First-principles data

* lead nickelate (R3c): r²SCAN+rVV10 density 9.04 g/cm3, crystal binding energy relative to isolated atoms 4.45 eV/atom, D(EF) 0.086 per eV per atom